Simulation summary

Calculations on Ti2MoAl in P4/mmm with HSE yield a lowest q = 0 optical phonon frequency ν$_{opt}$ (minus sign if imaginary) of 163.5 1/cm. With HSE, we obtain for CdZn$_{3}$Se$_{3}$Te in P3m1 a computed energy band gap of 0.7 eV. With r²SCAN, we obtain for CaGa$_{2}$Se$_{2}$Te$_{2}$ in Cccm a ΔH$_{f}$ of -1.0 eV/atom. Calculations on KYIn2Br6 in R3 with GGA-PBEsol yield a m$_{h}$* (harmonic average over directions) of 1.377 m_0, a shear modulus (VRH average) of 3.04 GPa, a VRH Young's modulus of 8.47 GPa, a second-order elastic constant C$_{11}$ of 22.53 GPa and a second-order elastic constant C$_{12}$ of 18.26 GPa.